Relaxed structures from a DFT study of the etch step *Zn + *OH + HF(g) → *Zn-F + H2O(g) (HF turning OH into H2O, with its F going to Zn) on amorphous InGaZnO4 with 6.9 OH per nm²

They can include metastable forms and reference structures, such as a clean host or a free molecule. Learned potentials proposed many of the starting structures, and made any amorphous part.

A slab (FGa12H15In12O55Zn12), relaxed in r2SCAN+rVV10 with the first 49 atoms held:
107
Lattice="10.829 0 0 0.3179 10.7511 0 0 0 25" pbc="T T F"
H 6.159 1.301 6.038
H 9.985 6.903 6
O 6.706 1.677 6.732
H 1.831 8.44 6.737
O 10.09 6.826 6.95
O 8.868 9.608 7.05
H 6.772 5.285 7.134
O 2.513 8.651 7.381
H 3.297 10.146 7.561
Zn 3.717 7.121 7.902
Zn 6.086 3.032 8.03
O 6.423 4.947 7.963
O 2.601 5.678 8.016
In 7.698 0.346 8.124
Zn 0.766 6.134 8.088
Ga 9.493 8.29 8.071
O 3.888 10.652 8.162
O 5.386 7.717 8.442
O 4.489 2.702 9.114
O 0.259 7.92 9.051
O 1.716 3.176 9.243
Zn 1.709 9.127 9.236
Ga 4.83 9.322 9.173
O 7.258 2.042 9.269
In 2.622 1.39 9.402
H 9.552 5.044 9.396
O 10.501 5.272 9.447
O 6.345 10.305 9.376
O 8.415 7.617 9.45
In 3.377 4.463 9.578
In 6.727 6.307 9.645
O 9.246 10.389 9.787
O 0.994 0.127 9.881
O 3.435 8.629 10.243
In 5.629 1.426 10.6
O 8.09 4.944 10.619
O 4.987 5.459 10.582
Ga 10.218 0.599 10.681
O 9.913 2.411 10.734
Zn 8.079 2.971 10.749
In 10.23 7.105 10.838
In 7.68 9.351 10.783
In 0.573 3.853 10.89
O 3.678 0.929 11.12
O 2.184 5.177 11.183
Zn 4.381 7.154 11.381
O 6.287 7.765 11.385
O 6.467 2.804 11.964
Zn 2.419 8.977 11.968
O 0.561 8.515 11.877
O 6.584 0.082 11.969
O 1.542 2.365 12.207
O 10.408 5.536 12.21
Zn 5.685 4.585 12.283
Ga 8.682 4.982 12.44
O 8.761 8.314 12.411
O 9.985 0.355 12.524
Ga 2.914 1.224 12.85
O 3.281 7.334 12.9
Ga 7.119 7.562 13.113
Ga 10.235 9.34 13.052
O 8.914 3.296 13.182
O 7.182 5.728 13.207
In 2.282 5.439 13.28
O 3.043 10.148 13.289
In 10.756 2.18 13.528
In 6.509 1.261 13.6
O 4.253 4.639 13.634
O 4.418 1.696 13.887
O 5.969 8.54 14.16
Zn 4.079 8.572 14.188
O 0.977 4.067 14.547
O 1.56 1.292 14.651
Ga 4.749 3.297 14.754
O 1.26 6.62 14.794
O 10.753 9.614 14.793
Zn 1.832 10.167 14.901
O 7.397 0.039 15.047
O 6.588 2.955 14.988
Ga 8.38 3.367 14.983
H 1.802 7.28 15.278
O 8.333 7.929 15.338
O 9.682 2.122 15.459
O 9.103 4.958 15.471
Ga 6.989 9.188 15.578
Zn 9.173 0.324 15.737
Ga 0.162 5.387 15.739
O 2.821 8.687 15.698
In 1.601 2.674 16.16
Zn 10.23 8.435 16.227
O 3.691 3.267 16.289
Ga 8.4 6.4 16.409
H 3.212 9.044 16.519
H 3.87 3.956 16.938
O 10.203 6.701 16.923
O 0.976 4.409 17.176
O 6.225 8.987 17.191
O 10.049 10.084 17.316
O 6.935 6.054 17.357
H 5.531 9.621 17.416
H 6.482 6.892 17.539
F 3.674 10.451 17.503
H 2.544 0.394 17.624
O 1.562 1.234 17.682
H 0.73 0.743 17.752
H 0.56 4.474 18.04
H 9.457 10.046 18.072

A slab (FGa12H15In12O55Zn12), relaxed in r2SCAN+rVV10 with the first 49 atoms held:
107
Lattice="10.829 0 0 0.3179 10.7511 0 0 0 25" pbc="T T F"
H 6.159 1.301 6.038
H 9.985 6.903 6
O 6.706 1.677 6.732
H 1.831 8.44 6.737
O 10.09 6.826 6.95
O 8.868 9.608 7.05
H 6.772 5.285 7.134
O 2.513 8.651 7.381
H 3.297 10.146 7.561
Zn 3.717 7.121 7.902
Zn 6.086 3.032 8.03
O 6.423 4.947 7.963
O 2.601 5.678 8.016
In 7.698 0.346 8.124
Zn 0.766 6.134 8.088
Ga 9.493 8.29 8.071
O 3.888 10.652 8.162
O 5.386 7.717 8.442
O 4.489 2.702 9.114
O 0.259 7.92 9.051
O 1.716 3.176 9.243
Zn 1.709 9.127 9.236
Ga 4.83 9.322 9.173
O 7.258 2.042 9.269
In 2.622 1.39 9.402
H 9.552 5.044 9.396
O 10.501 5.272 9.447
O 6.345 10.305 9.376
O 8.415 7.617 9.45
In 3.377 4.463 9.578
In 6.727 6.307 9.645
O 9.246 10.389 9.787
O 0.994 0.127 9.881
O 3.435 8.629 10.243
In 5.629 1.426 10.6
O 8.09 4.944 10.619
O 4.987 5.459 10.582
Ga 10.218 0.599 10.681
O 9.913 2.411 10.734
Zn 8.079 2.971 10.749
In 10.23 7.105 10.838
In 7.68 9.351 10.783
In 0.573 3.853 10.89
O 3.678 0.929 11.12
O 2.184 5.177 11.183
Zn 4.381 7.154 11.381
O 6.287 7.765 11.385
O 6.467 2.804 11.964
Zn 2.419 8.977 11.968
O 0.568 8.505 11.885
O 6.576 0.083 11.96
O 1.535 2.365 12.219
O 10.41 5.534 12.213
Zn 5.693 4.595 12.273
Ga 8.684 4.978 12.438
O 8.778 8.322 12.392
O 9.998 0.349 12.525
Ga 2.905 1.226 12.844
O 3.273 7.341 12.896
Ga 7.151 7.565 13.142
Ga 10.252 9.339 13.066
O 8.914 3.282 13.164
O 7.18 5.72 13.198
In 2.273 5.455 13.272
O 2.991 10.163 13.309
In 10.747 2.159 13.535
In 6.482 1.259 13.587
O 4.247 4.653 13.618
O 4.394 1.703 13.9
O 5.941 8.567 14.114
Zn 4.068 8.608 14.152
O 0.972 4.094 14.539
O 1.544 1.319 14.692
Ga 4.748 3.318 14.735
O 1.252 6.644 14.794
O 10.758 9.618 14.819
O 7.366 0.043 15.016
O 6.574 2.952 14.981
Ga 8.362 3.349 14.957
Zn 1.82 10.201 14.967
O 8.251 7.865 15.162
H 1.79 7.296 15.284
O 9.088 4.941 15.421
O 9.659 2.114 15.457
Ga 6.975 9.192 15.523
Ga 10.962 5.408 15.717
O 2.883 8.745 15.732
Zn 9.103 0.371 15.83
In 1.628 2.742 16.15
Zn 10.122 8.436 16.188
O 3.723 3.34 16.298
Ga 8.333 6.379 16.304
H 3.383 8.895 16.543
H 3.869 4.115 16.853
O 10.115 6.704 16.869
O 5.973 8.962 17.017
O 0.964 4.471 17.17
O 6.835 6.047 17.211
H 6.372 6.889 17.344
O 9.337 9.865 17.257
O 1.591 1.34 17.689
H 6.336 9.449 17.763
H 0.493 4.491 18.008
H 9.826 10.224 18.021
H 2.343 1.4 18.283
H 0.474 0.936 18.407
F 10.479 0.621 18.906

A slab (FGa12H15In12O55Zn12), relaxed in r2SCAN+rVV10 with the first 49 atoms held:
107
Lattice="10.829 0 0 0.3179 10.7511 0 0 0 25" pbc="T T F"
H 6.159 1.301 6.038
H 9.985 6.903 6
O 6.706 1.677 6.732
H 1.831 8.44 6.737
O 10.09 6.826 6.95
O 8.868 9.608 7.05
H 6.772 5.285 7.134
O 2.513 8.651 7.381
H 3.297 10.146 7.561
Zn 3.717 7.121 7.902
Zn 6.086 3.032 8.03
O 6.423 4.947 7.963
O 2.601 5.678 8.016
In 7.698 0.346 8.124
Zn 0.766 6.134 8.088
Ga 9.493 8.29 8.071
O 3.888 10.652 8.162
O 5.386 7.717 8.442
O 4.489 2.702 9.114
O 0.259 7.92 9.051
O 1.716 3.176 9.243
Zn 1.709 9.127 9.236
Ga 4.83 9.322 9.173
O 7.258 2.042 9.269
In 2.622 1.39 9.402
H 9.552 5.044 9.396
O 10.501 5.272 9.447
O 6.345 10.305 9.376
O 8.415 7.617 9.45
In 3.377 4.463 9.578
In 6.727 6.307 9.645
O 9.246 10.389 9.787
O 0.994 0.127 9.881
O 3.435 8.629 10.243
In 5.629 1.426 10.6
O 8.09 4.944 10.619
O 4.987 5.459 10.582
Ga 10.218 0.599 10.681
O 9.913 2.411 10.734
Zn 8.079 2.971 10.749
In 10.23 7.105 10.838
In 7.68 9.351 10.783
In 0.573 3.853 10.89
O 3.678 0.929 11.12
O 2.184 5.177 11.183
Zn 4.381 7.154 11.381
O 6.287 7.765 11.385
O 6.467 2.804 11.964
Zn 2.419 8.977 11.968
O 0.569 8.5 11.887
O 6.57 0.071 11.963
O 1.542 2.36 12.113
O 10.397 5.534 12.214
Zn 5.676 4.582 12.285
Ga 8.677 4.971 12.438
O 8.774 8.328 12.415
O 9.972 0.347 12.521
Ga 2.894 1.194 12.863
O 3.294 7.315 12.904
Ga 7.14 7.545 13.112
Ga 10.274 9.344 13.071
O 8.907 3.281 13.183
O 7.177 5.711 13.207
In 2.298 5.429 13.275
O 3.042 10.107 13.332
In 10.761 2.179 13.445
In 6.53 1.264 13.578
O 4.258 4.61 13.652
O 4.444 1.654 13.884
Zn 4.088 8.611 14.143
O 5.984 8.499 14.206
O 1.636 1.346 14.451
O 0.975 4.061 14.524
Ga 4.741 3.25 14.756
O 1.289 6.596 14.813
O 10.811 9.632 14.825
O 7.481 0.025 14.969
O 6.598 2.921 15.015
Ga 8.396 3.315 14.988
O 8.37 7.824 15.227
Zn 1.896 10.307 15.188
H 1.836 7.277 15.262
O 9.744 2.095 15.439
O 9.115 4.892 15.511
Ga 7.116 9.168 15.498
Zn 9.249 0.309 15.742
Ga 0.188 5.337 15.737
O 2.883 8.669 15.725
In 1.543 2.579 16.093
Zn 10.254 8.349 16.108
O 3.65 3.201 16.278
Ga 8.427 6.356 16.395
H 3.257 8.689 16.611
H 3.757 3.948 16.878
O 10.234 6.664 16.903
O 1.455 0.69 16.957
O 0.962 4.292 17.177
O 6.676 9.109 17.267
O 9.575 9.863 17.317
O 6.982 6.09 17.4
H 8.683 9.663 17.65
H 6.206 9.884 17.587
H 6.625 6.95 17.661
H 1.048 0.489 17.818
H 0.491 4.32 18.015
H 10.432 10.325 18.41
F 11.08 10.687 19.063

A slab (FGa12H13In12O54Zn12), relaxed in r2SCAN+rVV10 with the first 49 atoms held:
104
Lattice="10.829 0 0 0.3179 10.7511 0 0 0 25" pbc="T T F"
H 6.159 1.301 6.038
H 9.985 6.903 6
O 6.706 1.677 6.732
H 1.831 8.44 6.737
O 10.09 6.826 6.95
O 8.868 9.608 7.05
H 6.772 5.285 7.134
O 2.513 8.651 7.381
H 3.297 10.146 7.561
Zn 3.717 7.121 7.902
Zn 6.086 3.032 8.03
O 6.423 4.947 7.963
O 2.601 5.678 8.016
In 7.698 0.346 8.124
Zn 0.766 6.134 8.088
Ga 9.493 8.29 8.071
O 3.888 10.652 8.162
O 5.386 7.717 8.442
O 4.489 2.702 9.114
O 0.259 7.92 9.051
O 1.716 3.176 9.243
Zn 1.709 9.127 9.236
Ga 4.83 9.322 9.173
O 7.258 2.042 9.269
In 2.622 1.39 9.402
H 9.552 5.044 9.396
O 10.501 5.272 9.447
O 6.345 10.305 9.376
O 8.415 7.617 9.45
In 3.377 4.463 9.578
In 6.727 6.307 9.645
O 9.246 10.389 9.787
O 0.994 0.127 9.881
O 3.435 8.629 10.243
In 5.629 1.426 10.6
O 8.09 4.944 10.619
O 4.987 5.459 10.582
Ga 10.218 0.599 10.681
O 9.913 2.411 10.734
Zn 8.079 2.971 10.749
In 10.23 7.105 10.838
In 7.68 9.351 10.783
In 0.573 3.853 10.89
O 3.678 0.929 11.12
O 2.184 5.177 11.183
Zn 4.381 7.154 11.381
O 6.287 7.765 11.385
O 6.467 2.804 11.964
Zn 2.419 8.977 11.968
O 0.567 8.505 11.873
O 6.598 0.085 11.964
O 1.538 2.364 12.123
O 10.402 5.542 12.215
Zn 5.678 4.575 12.289
Ga 8.677 4.986 12.433
O 8.772 8.316 12.439
O 9.963 0.347 12.522
Ga 2.887 1.188 12.861
O 3.294 7.318 12.903
Ga 7.115 7.555 13.088
Ga 10.277 9.339 13.065
O 8.915 3.311 13.197
O 7.187 5.724 13.219
In 2.302 5.435 13.279
O 3.036 10.111 13.322
In 10.752 2.181 13.448
In 6.515 1.23 13.613
O 4.259 4.612 13.654
O 4.436 1.65 13.881
O 6 8.524 14.15
Zn 4.096 8.614 14.154
O 1.627 1.334 14.46
O 0.953 4.067 14.536
Ga 4.727 3.242 14.753
O 10.8 9.612 14.814
O 1.336 6.588 14.856
O 6.592 2.932 15.009
Ga 8.392 3.343 14.993
O 7.717 10.747 15.068
Zn 1.892 10.291 15.193
H 1.877 7.265 15.315
O 9.72 2.091 15.434
O 8.325 7.905 15.491
O 9.107 4.906 15.592
Ga 6.958 9.162 15.618
Zn 9.204 0.288 15.676
O 2.935 8.712 15.749
Ga 0.202 5.35 15.762
In 1.506 2.564 16.093
Zn 10.255 8.391 16.177
O 3.613 3.202 16.265
Ga 8.468 6.381 16.518
H 3.485 8.85 16.534
H 3.667 3.984 16.825
O 1.375 0.685 17.006
O 10.29 6.68 16.952
O 5.845 9.113 17.034
O 0.979 4.287 17.192
F 9.852 9.992 17.288
H 6.015 8.295 17.52
H 0.657 0.464 17.61
O 7.032 6.223 17.582
H 0.536 4.342 18.043
H 7.115 5.559 18.27

A slab (FGa12H13In12O54Zn12), relaxed in r2SCAN+rVV10 with the first 49 atoms held:
104
Lattice="10.829 0 0 0.3179 10.7511 0 0 0 25" pbc="T T F"
H 6.159 1.301 6.038
H 9.985 6.903 6
O 6.706 1.677 6.732
H 1.831 8.44 6.737
O 10.09 6.826 6.95
O 8.868 9.608 7.05
H 6.772 5.285 7.134
O 2.513 8.651 7.381
H 3.297 10.146 7.561
Zn 3.717 7.121 7.902
Zn 6.086 3.032 8.03
O 6.423 4.947 7.963
O 2.601 5.678 8.016
In 7.698 0.346 8.124
Zn 0.766 6.134 8.088
Ga 9.493 8.29 8.071
O 3.888 10.652 8.162
O 5.386 7.717 8.442
O 4.489 2.702 9.114
O 0.259 7.92 9.051
O 1.716 3.176 9.243
Zn 1.709 9.127 9.236
Ga 4.83 9.322 9.173
O 7.258 2.042 9.269
In 2.622 1.39 9.402
H 9.552 5.044 9.396
O 10.501 5.272 9.447
O 6.345 10.305 9.376
O 8.415 7.617 9.45
In 3.377 4.463 9.578
In 6.727 6.307 9.645
O 9.246 10.389 9.787
O 0.994 0.127 9.881
O 3.435 8.629 10.243
In 5.629 1.426 10.6
O 8.09 4.944 10.619
O 4.987 5.459 10.582
Ga 10.218 0.599 10.681
O 9.913 2.411 10.734
Zn 8.079 2.971 10.749
In 10.23 7.105 10.838
In 7.68 9.351 10.783
In 0.573 3.853 10.89
O 3.678 0.929 11.12
O 2.184 5.177 11.183
Zn 4.381 7.154 11.381
O 6.287 7.765 11.385
O 6.467 2.804 11.964
Zn 2.419 8.977 11.968
O 0.569 8.504 11.875
O 6.589 0.08 11.967
O 1.539 2.361 12.122
O 10.4 5.538 12.215
Zn 5.675 4.578 12.289
Ga 8.677 4.978 12.436
O 8.774 8.32 12.423
O 9.965 0.348 12.522
Ga 2.89 1.194 12.862
O 3.29 7.319 12.902
Ga 7.129 7.549 13.098
Ga 10.276 9.34 13.061
O 8.908 3.295 13.19
O 7.182 5.717 13.211
In 2.296 5.437 13.279
O 3.032 10.114 13.326
In 10.754 2.184 13.446
In 6.518 1.248 13.6
O 4.254 4.612 13.654
O 4.436 1.657 13.881
Zn 4.09 8.615 14.148
O 5.987 8.51 14.162
O 1.63 1.343 14.466
O 0.958 4.074 14.528
Ga 4.73 3.25 14.759
O 1.306 6.602 14.839
O 10.809 9.624 14.811
O 6.591 2.929 15.007
Ga 8.389 3.339 14.992
O 7.423 0.022 15.052
Zn 1.894 10.298 15.184
H 1.855 7.271 15.301
O 8.347 7.884 15.342
O 9.732 2.104 15.44
O 9.105 4.913 15.537
Ga 7.017 9.167 15.554
Zn 9.234 0.302 15.675
Ga 0.179 5.356 15.748
O 2.917 8.701 15.741
In 1.509 2.586 16.091
Zn 10.245 8.369 16.126
O 3.622 3.196 16.273
Ga 8.419 6.376 16.445
H 3.422 8.795 16.558
H 3.732 3.938 16.878
O 10.238 6.681 16.926
O 1.386 0.698 17.001
O 5.989 8.988 17.038
O 0.945 4.296 17.187
F 9.721 9.935 17.256
O 6.974 6.085 17.443
H 6.497 6.923 17.54
H 0.742 0.489 17.685
H 6.188 9.637 17.719
H 0.471 4.34 18.022

A slab (FGa12H13In12O54Zn12), relaxed in r2SCAN+rVV10 with the first 49 atoms held:
104
Lattice="10.829 0 0 0.3179 10.7511 0 0 0 25" pbc="T T F"
H 6.159 1.301 6.038
H 9.985 6.903 6
O 6.706 1.677 6.732
H 1.831 8.44 6.737
O 10.09 6.826 6.95
O 8.868 9.608 7.05
H 6.772 5.285 7.134
O 2.513 8.651 7.381
H 3.297 10.146 7.561
Zn 3.717 7.121 7.902
Zn 6.086 3.032 8.03
O 6.423 4.947 7.963
O 2.601 5.678 8.016
In 7.698 0.346 8.124
Zn 0.766 6.134 8.088
Ga 9.493 8.29 8.071
O 3.888 10.652 8.162
O 5.386 7.717 8.442
O 4.489 2.702 9.114
O 0.259 7.92 9.051
O 1.716 3.176 9.243
Zn 1.709 9.127 9.236
Ga 4.83 9.322 9.173
O 7.258 2.042 9.269
In 2.622 1.39 9.402
H 9.552 5.044 9.396
O 10.501 5.272 9.447
O 6.345 10.305 9.376
O 8.415 7.617 9.45
In 3.377 4.463 9.578
In 6.727 6.307 9.645
O 9.246 10.389 9.787
O 0.994 0.127 9.881
O 3.435 8.629 10.243
In 5.629 1.426 10.6
O 8.09 4.944 10.619
O 4.987 5.459 10.582
Ga 10.218 0.599 10.681
O 9.913 2.411 10.734
Zn 8.079 2.971 10.749
In 10.23 7.105 10.838
In 7.68 9.351 10.783
In 0.573 3.853 10.89
O 3.678 0.929 11.12
O 2.184 5.177 11.183
Zn 4.381 7.154 11.381
O 6.287 7.765 11.385
O 6.467 2.804 11.964
Zn 2.419 8.977 11.968
O 0.571 8.5 11.883
O 6.57 0.071 11.964
O 1.543 2.36 12.104
O 10.397 5.534 12.212
Zn 5.679 4.582 12.289
Ga 8.676 4.976 12.439
O 8.776 8.325 12.413
O 9.975 0.341 12.521
Ga 2.9 1.207 12.859
O 3.298 7.319 12.906
Ga 7.144 7.555 13.118
Ga 10.274 9.334 13.076
O 8.9 3.281 13.178
O 7.178 5.719 13.208
In 2.308 5.423 13.274
O 3.038 10.114 13.337
In 10.755 2.181 13.429
In 6.539 1.26 13.583
O 4.26 4.6 13.653
O 4.45 1.648 13.882
Zn 4.119 8.64 14.092
O 5.997 8.518 14.208
O 1.646 1.36 14.439
O 0.965 4.068 14.514
Ga 4.735 3.24 14.763
O 1.323 6.585 14.818
O 10.824 9.607 14.819
O 7.483 0.026 14.983
O 6.598 2.924 15.014
Ga 8.397 3.325 14.985
Zn 1.863 10.306 15.135
H 1.839 7.294 15.244
O 8.378 7.847 15.246
O 9.756 2.107 15.432
O 9.118 4.905 15.493
Ga 7.112 9.175 15.538
Ga 0.189 5.351 15.729
F 2.904 8.697 15.679
Zn 9.246 0.319 15.755
In 1.495 2.572 16.081
Zn 10.242 8.396 16.195
O 3.615 3.181 16.269
Ga 8.432 6.366 16.39
O 1.384 0.653 16.942
H 3.716 3.928 16.871
O 10.243 6.664 16.901
O 0.942 4.282 17.174
O 6.607 9.045 17.272
O 9.778 9.956 17.325
O 7.003 6.074 17.407
H 5.88 9.618 17.532
H 0.738 0.405 17.613
H 6.603 6.934 17.606
H 8.982 9.831 17.854
H 0.462 4.33 18.006

A slab (FGa12H13In12O54Zn12), relaxed in r2SCAN+rVV10 with the first 49 atoms held:
104
Lattice="10.829 0 0 0.3179 10.7511 0 0 0 25" pbc="T T F"
H 6.159 1.301 6.038
H 9.985 6.903 6
O 6.706 1.677 6.732
H 1.831 8.44 6.737
O 10.09 6.826 6.95
O 8.868 9.608 7.05
H 6.772 5.285 7.134
O 2.513 8.651 7.381
H 3.297 10.146 7.561
Zn 3.717 7.121 7.902
Zn 6.086 3.032 8.03
O 6.423 4.947 7.963
O 2.601 5.678 8.016
In 7.698 0.346 8.124
Zn 0.766 6.134 8.088
Ga 9.493 8.29 8.071
O 3.888 10.652 8.162
O 5.386 7.717 8.442
O 4.489 2.702 9.114
O 0.259 7.92 9.051
O 1.716 3.176 9.243
Zn 1.709 9.127 9.236
Ga 4.83 9.322 9.173
O 7.258 2.042 9.269
In 2.622 1.39 9.402
H 9.552 5.044 9.396
O 10.501 5.272 9.447
O 6.345 10.305 9.376
O 8.415 7.617 9.45
In 3.377 4.463 9.578
In 6.727 6.307 9.645
O 9.246 10.389 9.787
O 0.994 0.127 9.881
O 3.435 8.629 10.243
In 5.629 1.426 10.6
O 8.09 4.944 10.619
O 4.987 5.459 10.582
Ga 10.218 0.599 10.681
O 9.913 2.411 10.734
Zn 8.079 2.971 10.749
In 10.23 7.105 10.838
In 7.68 9.351 10.783
In 0.573 3.853 10.89
O 3.678 0.929 11.12
O 2.184 5.177 11.183
Zn 4.381 7.154 11.381
O 6.287 7.765 11.385
O 6.467 2.804 11.964
Zn 2.419 8.977 11.968
O 6.601 0.11 11.949
O 0.573 8.482 11.918
O 10.407 5.522 12.204
O 1.514 2.336 12.309
Zn 5.695 4.607 12.272
Ga 8.679 4.975 12.434
O 8.79 8.306 12.352
O 9.982 0.311 12.52
Ga 2.919 1.199 12.827
O 3.286 7.37 12.877
Ga 10.245 9.294 13.117
O 8.908 3.29 13.197
In 2.282 5.506 13.246
O 7.161 5.702 13.178
Ga 7.167 7.561 13.169
O 2.873 10.198 13.36
In 6.51 1.305 13.57
In 10.686 2.066 13.555
O 4.232 4.657 13.617
O 4.387 1.704 13.904
O 5.929 8.721 13.99
Zn 4.08 8.687 14.092
O 0.937 4.191 14.478
Ga 4.752 3.325 14.723
O 1.321 6.682 14.766
O 1.467 1.291 14.906
O 10.644 9.62 14.874
O 7.352 0.124 15.023
O 6.572 3.008 14.992
Ga 8.372 3.41 14.994
O 8.097 7.811 14.972
H 1.876 7.366 15.215
Zn 1.745 10.136 15.166
Ga 6.988 9.237 15.41
O 9.63 2.129 15.485
O 9.11 5.006 15.481
O 2.938 8.588 15.635
Ga 10.964 5.541 15.662
Zn 9.118 0.323 15.821
In 1.598 2.923 15.993
O 3.689 3.335 16.295
Ga 8.415 6.548 16.273
H 3.243 8.655 16.543
Zn 10.577 8.702 16.734
O 10.191 6.869 16.801
H 3.87 4.072 16.891
O 6.365 9.064 17.114
O 0.931 4.49 17.165
F 1.218 9.893 17.151
O 7.063 6.212 17.393
O 9.272 9.983 17.411
H 6.013 9.885 17.472
H 6.605 7.041 17.587
H 8.376 9.69 17.625
H 0.361 4.424 17.937
